Calculated properties

compound  space group  case  functional  remark  result  observed
CH3Br  Cmc2_1, orthorhombic  -  r2SCAN-L  -  theoretical Eg 4.77 eV  -
Zn8S5Se2Te  P3m1, trigonal  -0.75% (0001) biaxial strain  DFT-r2SCAN  -  onset of the high-absorption region (α ≥ 10/μm) 3.555 eV; reflectance R at λ = 589 nm 20.68 %; refractive index at 589 nm 2.668; optical constant k at λ = 589 nm 0.023; refractive index at 193 nm 2.485; optical constant k at λ = 193 nm 2.293  -
cubic perovskite SrTaO3  Pm-3m  +1.5% biaxial strain in the (110) plane  PET-MAD-S 1.6 (machine-learned potential)  -  energy difference ΔE with respect to the unstrained lattice 5.527 meV atom⁻¹; average in-plane stress (tensile positive) 4.384 GPa  -
PbCdCs2O4  P-1, triclinic  -  DFT-PBEsol  -  theoretical Eg 1.14 eV  -
Ti3PtAu2  P4/mmm  -  MACE-MPA-0 (machine-learned potential)  -  second-order elastic constant C11 136.6 GPa; second-order elastic constant C12 160.6 GPa; second-order elastic constant C13 125.5 GPa; second-order elastic constant C33 115.0 GPa; second-order elastic constant C44 55.66 GPa  -
CdI2-type NiO2  -  -  DD-r2SCANH  -  theoretical Eg 2.39 eV  -
NbHf2Ge2  P4/mbm, tetragonal  -  DFT-PBEsol  -  compression modulus 161 GPa  -
Sc2NaRbS4  P-6m2, hexagonal  -  PET-MAD-S 1.6+D3(BJ) (machine-learned potential)  -  second-order elastic constant C44 26.25 GPa; Voigt-Reuss-Hill Poisson ratio ν_VRH 0.246; longitudinal wave speed cL in a polycrystal 5.657 km/s; S-wave velocity of the polycrystalline material 3.285 km/s; Debye temperature derived from elastic moduli 388.1 K  -
NaRbCsAs  P6_3mc, hexagonal  -  DFT-PBEsol  doubtful: the gap is so narrow that the bands may be inverted  electron effective mass m* 0.11 m₀  -
Nb17O47  P2/m, monoclinic  lattice fixed to that of W17O47  DFT-r2SCAN  -  DOS near EF (about ±0.4 eV) 0.475 states/eV per atom  -
ordered Cs0.5Li0.5O  C2/c, monoclinic  -  evGW0@r2SCAN  doubtful: the step to a band edge, which was taken from another method's bands, may not hold here  theoretical minimum vertical band gap 5.224 eV  -
Zn2SnPbW2O12  P-3  on the lattice of Zn2SnGeW2O12  M11  -  theoretical Eg 8.50 eV  -
β-B2O3  -  -  DFT-PBEsol  -  lowest q = 0 optical phonon frequency ν_opt (minus sign if imaginary) 274.2 cm⁻¹; ⟨ε∞⟩ 3.030; long-wavelength refractive index n∞ averaged over polarisation directions 1.741  B2O3 (amorphous): refractive index 1.465 (at 546.1 nm, 293 K)
GaZnTi6  Pm-3, cubic  -  DFT-HSE06  -  DOS near EF (about ±0.2 eV) 0.513 states/eV per atom  -
HgCd2BeS4  I-42m, tetragonal  -  MN15  -  theoretical Eg 3.59 eV  -
Ni2Ca5Sr3S12  R32, rhombohedral  -1.6% (11-20) biaxial strain  DFT-PBEsol  -  energy difference ΔE with respect to the unstrained lattice 3.511 meV atom⁻¹; average in-plane stress (tensile positive) -1.596 GPa  -
Ti3Ni2Ga3  P-62m  -  DFT-r2SCAN  -  mean atomic volume 14.4 Å^3/atom  -
ordered PbSe0.75Te0.25  P4mm, tetragonal  -  HLE17  -  electron effective mass m* 0.21 m₀  -
Ta3WTe8  P-6m2, hexagonal  -  DFT-HSE06  -  theoretical Eg 0.00 eV  -
HgAg2SiSe3Te  Cm, monoclinic  +0.75% (010) biaxial strain  DFT-HSE06  -  lattice parameter along the a axis 8.565 angstrom; lattice parameter b 8.310 angstrom; unit cell dimension c 7.476 angstrom; theoretical density 6.097 g/cc; average nearest-neighbor distance ⟨dNN⟩ 2.469 angstrom; shortest Se nearest-neighbour distance 2.287 angstrom  -
In3Ga4SbAs6  R3m  -  DFT-r2SCAN  -  ΔHf -0.37 eV per atom  -
MgSc2TiO  P4/mmm  on the lattice of MgSc2ZrO  mBEEF  -  theoretical Eg 0.00 eV  -
V4Pd  Fmmm  -  DFT-PBEsol  -  DOS near EF (about ±0.2 eV) 1.230 states/eV per atom; shear modulus (VRH average) 51.04 GPa; Hill-averaged Young's modulus 141.4 GPa; Voigt-Reuss-Hill Poisson ratio ν_VRH 0.385; longitudinal wave speed cL in a polycrystal 5.929 km/s; S-wave velocity of the polycrystalline material 2.565 km/s  -
OsCsBr6  R-3m, rhombohedral  -  vdW-DF2  -  mean atomic volume 38.5 Å^3/atom  -